Relaxed structures from a DFT study of the etch step (*Si)(*SiH)2SiH + I(g) → (*Si)(*SiH)2Si• + HI(g) (I• taking H) on Si(110), with one H on each top Si atom

They can include metastable forms, forms that only their symmetry keeps from distorting, and reference structures, such as a clean host or a free molecule. Many lattices were held, and may come from another functional. Learned potentials proposed many of the starting structures, and made any amorphous part.

A slab (24 H, 1 I and 60 Si atoms, net moment 1 μB), relaxed in r2SCAN+rVV10 with the first 24 atoms held:
85
Lattice="11.531 0 0 0 10.8715 0 0 0 25" pbc="T T F"
H 0 0.874 6
H 3.844 0.874 6
H 7.687 0.874 6
H 1.922 3.203 6
H 5.766 3.203 6
H 9.609 3.203 6
H 0 6.309 6
H 3.844 6.309 6
H 7.687 6.309 6
H 1.922 8.639 6
H 5.766 8.639 6
H 9.609 8.639 6
Si 0 0 7.214
Si 3.844 0 7.214
Si 7.687 0 7.214
Si 1.922 4.077 7.214
Si 5.766 4.077 7.214
Si 9.609 4.077 7.214
Si 0 5.436 7.214
Si 3.844 5.436 7.214
Si 7.687 5.436 7.214
Si 1.922 9.513 7.214
Si 5.766 9.513 7.214
Si 9.609 9.513 7.214
Si 0 1.361 9.127
Si 3.843 1.36 9.126
Si 7.689 1.36 9.126
Si 1.922 2.719 9.128
Si 5.766 2.716 9.123
Si 9.609 2.719 9.128
Si 0 6.796 9.126
Si 3.844 6.797 9.126
Si 7.688 6.797 9.126
Si 1.921 8.154 9.127
Si 5.766 8.154 9.129
Si 9.61 8.154 9.128
Si 0 0.004 11.046
Si 3.842 0 11.042
Si 7.69 0 11.042
Si 1.921 4.079 11.046
Si 5.766 4.085 11.034
Si 9.611 4.079 11.046
Si 0 5.438 11.045
Si 3.842 5.439 11.045
Si 7.689 5.439 11.046
Si 1.92 9.515 11.044
Si 5.766 9.515 11.047
Si 9.611 9.514 11.045
Si 5.766 2.701 12.941
Si 0.001 1.361 12.966
Si 3.837 1.356 12.959
Si 7.695 1.355 12.961
Si 1.922 2.722 12.964
Si 9.61 2.721 12.965
Si 0 6.794 12.964
Si 3.844 6.808 12.956
Si 7.688 6.808 12.958
Si 1.916 8.158 12.965
Si 5.766 8.166 12.975
Si 9.615 8.159 12.966
Si 5.767 4.141 14.785
Si 7.691 0 14.878
Si 1.921 4.084 14.877
Si 9.612 4.083 14.878
Si 0.001 5.427 14.875
Si 3.831 5.441 14.869
Si 7.702 5.441 14.871
Si 1.921 9.524 14.873
Si 5.764 9.538 14.886
Si 9.61 9.526 14.876
Si 0.001 10.865 14.876
Si 3.838 10.87 14.875
H 0.003 0.868 16.087
H 3.824 0.883 16.077
H 7.7 0.886 16.08
H 1.935 3.216 16.093
H 5.76 3.245 16.102
H 9.6 3.216 16.093
H 0.001 6.301 16.087
H 3.867 6.304 16.088
H 7.665 6.302 16.091
H 1.923 8.649 16.085
H 5.764 8.666 16.099
H 9.61 8.65 16.086
I 5.674 2.746 18.088

A slab (24 H, 1 I and 60 Si atoms, net moment 1 μB), relaxed in r2SCAN+rVV10 with the first 24 atoms held:
85
Lattice="11.531 0 0 0 10.8715 0 0 0 25" pbc="T T F"
H 0 0.874 6
H 3.844 0.874 6
H 7.687 0.874 6
H 1.922 3.203 6
H 5.766 3.203 6
H 9.609 3.203 6
H 0 6.309 6
H 3.844 6.309 6
H 7.687 6.309 6
H 1.922 8.639 6
H 5.766 8.639 6
H 9.609 8.639 6
Si 0 0 7.214
Si 3.844 0 7.214
Si 7.687 0 7.214
Si 1.922 4.077 7.214
Si 5.766 4.077 7.214
Si 9.609 4.077 7.214
Si 0 5.436 7.214
Si 3.844 5.436 7.214
Si 7.687 5.436 7.214
Si 1.922 9.513 7.214
Si 5.766 9.513 7.214
Si 9.609 9.513 7.214
Si 0 1.357 9.129
Si 3.842 1.358 9.129
Si 7.689 1.358 9.13
Si 1.92 2.717 9.128
Si 5.765 2.711 9.114
Si 9.61 2.717 9.128
Si 0 6.792 9.128
Si 3.842 6.798 9.126
Si 7.689 6.798 9.126
Si 1.919 8.153 9.127
Si 5.765 8.155 9.128
Si 9.612 8.153 9.127
Si 1.922 4.077 11.046
Si 5.765 4.091 11.014
Si 9.609 4.077 11.046
Si 0 5.436 11.049
Si 3.841 5.437 11.041
Si 7.69 5.437 11.041
Si 1.918 9.505 11.049
Si 5.765 9.513 11.048
Si 9.612 9.505 11.049
Si 0 10.87 11.049
Si 3.84 10.866 11.045
Si 7.691 10.866 11.045
Si 5.765 2.67 12.848
Si 0 1.369 12.962
Si 3.84 1.357 12.968
Si 7.69 1.358 12.968
Si 1.926 2.723 12.967
Si 9.604 2.722 12.967
Si -0.001 6.788 12.972
Si 3.854 6.783 12.965
Si 7.676 6.782 12.965
Si 1.926 8.143 12.969
Si 9.604 8.143 12.969
Si 5.765 8.153 12.965
Si 1.929 4.075 14.885
Si 9.6 4.075 14.885
Si -0.001 5.411 14.878
Si 1.921 9.525 14.871
Si 5.766 9.515 14.878
Si 9.611 9.526 14.87
Si 0 10.868 14.863
Si 3.848 10.861 14.878
Si 7.683 10.862 14.878
Si 3.773 5.526 14.953
Si 7.756 5.525 14.953
H 5.764 3.025 15.509
Si 5.764 4.502 15.685
H 3.492 6.534 16.019
H 8.037 6.534 16.019
H 0 0.864 16.08
H 3.849 0.864 16.09
H 7.681 0.864 16.09
H 1.925 3.201 16.095
H 9.605 3.2 16.095
H -0.001 6.284 16.09
H 5.766 8.635 16.087
H 1.908 8.669 16.093
H 9.623 8.669 16.092
I 5.763 4.766 18.161

A slab (24 H, 1 I and 60 Si atoms, net moment 1 μB), relaxed in r2SCAN+rVV10 with the first 24 atoms held:
85
Lattice="11.531 0 0 0 10.8715 0 0 0 25" pbc="T T F"
H 0 0.874 6
H 3.844 0.874 6
H 7.687 0.874 6
H 1.922 3.203 6
H 5.766 3.203 6
H 9.609 3.203 6
H 0 6.309 6
H 3.844 6.309 6
H 7.687 6.309 6
H 1.922 8.639 6
H 5.766 8.639 6
H 9.609 8.639 6
Si 0 0 7.214
Si 3.844 0 7.214
Si 7.687 0 7.214
Si 1.922 4.077 7.214
Si 5.766 4.077 7.214
Si 9.609 4.077 7.214
Si 0 5.436 7.214
Si 3.844 5.436 7.214
Si 7.687 5.436 7.214
Si 1.922 9.513 7.214
Si 5.766 9.513 7.214
Si 9.609 9.513 7.214
Si 0 1.36 9.126
Si 3.842 1.359 9.126
Si 7.689 1.359 9.126
Si 1.921 2.719 9.128
Si 5.766 2.715 9.124
Si 9.609 2.719 9.127
Si 0 6.795 9.127
Si 3.843 6.796 9.126
Si 7.687 6.796 9.126
Si 1.921 8.153 9.127
Si 5.765 8.154 9.128
Si 9.61 8.153 9.128
Si 0 0.004 11.045
Si 3.842 -0.001 11.042
Si 7.688 -0.001 11.042
Si 1.92 4.077 11.046
Si 5.765 4.082 11.037
Si 9.61 4.077 11.046
Si -0.001 5.436 11.045
Si 3.841 5.437 11.044
Si 7.689 5.437 11.045
Si 1.92 9.514 11.042
Si 5.765 9.514 11.045
Si 9.611 9.514 11.044
Si 5.764 2.7 12.947
Si 0 1.36 12.965
Si 3.836 1.353 12.961
Si 7.693 1.353 12.962
Si 1.921 2.72 12.965
Si 9.609 2.72 12.965
Si -0.001 6.792 12.964
Si 3.842 6.806 12.955
Si 7.687 6.805 12.956
Si 1.916 8.157 12.962
Si 5.765 8.163 12.971
Si 9.614 8.158 12.965
Si 5.764 4.138 14.793
Si 1.921 4.082 14.878
Si 9.609 4.082 14.878
Si 0 5.426 14.876
Si 3.829 5.442 14.87
Si 7.7 5.44 14.871
Si 1.92 9.521 14.871
Si 5.764 9.532 14.883
Si 9.609 9.523 14.873
Si 0 10.864 14.874
Si 3.838 10.866 14.876
Si 7.69 10.867 14.877
H 0.001 0.867 16.085
H 3.825 0.879 16.079
H 7.7 0.88 16.08
H 1.934 3.214 16.093
H 9.598 3.214 16.093
H 5.758 3.26 16.125
H -0.001 6.3 16.087
H 3.862 6.308 16.086
H 7.668 6.305 16.087
H 1.921 8.645 16.081
H 9.61 8.648 16.084
H 5.764 8.656 16.093
I 5.718 2.72 18.101
